Computed values

- W-for-Ni substitution at the (110) twin interface in MnP-type NiSi, solute at the most compressed Ni site of the GB, 1 atom per 0.68 nm²: r2SCAN meta-GGA (remark: not checked against measurements) energy change on moving the solute from a substitutional site in bulk NiSi to the segregation site -0.12 eV